Calculated properties

With rev-vdW-DF2, we obtain for CH3C(CH)NH2 adsorbed on the Al/Cu-terminated (101) surface of θ-CuAl2 a minimum bond length from adsorbed-species carbon to surface aluminum of 1.99 angstrom, a minimum bond length from adsorbed-species carbon to surface copper of 2.25 angstrom, a minimum bond length from adsorbed-species nitrogen to surface aluminum of 2.17 angstrom, a longest C–C bond in the adsorbed species of 1.50 angstrom and a carbon–nitrogen bond length in the adsorbate of 1.45 angstrom.

Calculations on Al(CH3)3F/Al-terminated Al3Ta(110) with an C precoverage of 8.6 nm⁻² (1.4 nm² surface supercell) with rev-vdW-DF2 (remark: the surface itself rearranges; the layer rearranges into a lower form than its reference; the layer has a lower arrangement that the search missed; may include a further rebuilding of the surface) yield a minimum bond length from adsorbed-species carbon to surface aluminum of 2.04 angstrom, a minimum bond length from adsorbed-species fluorine to surface aluminum of 1.84 angstrom, a largest Al-C bond length inside the adsorbate of 2.41 angstrom and an aluminum–fluorine bond length in the adsorbate of 1.82 angstrom.

Calculations on CH3CH2CH2CH2 on Al-terminated Ni2Al3(10-11) with rev-vdW-DF2 yield a minimum bond length from adsorbed-species carbon to surface aluminum of 2.03 angstrom and a longest C–C bond in the adsorbed species of 1.53 angstrom.

Calculations on CH2CNH on Al-terminated NiAl(100) with rev-vdW-DF2 yield a minimum bond length from adsorbed-species carbon to surface aluminum of 2.03 angstrom, a minimum bond length from adsorbed-species nitrogen to surface aluminum of 1.93 angstrom, a carbon–hydrogen bond length in the adsorbate of 1.10 angstrom, a carbon–carbon bond length in the adsorbate of 1.43 angstrom, a carbon–nitrogen bond length in the adsorbate of 1.34 angstrom and a nitrogen–hydrogen bond length in the adsorbate of 1.03 angstrom.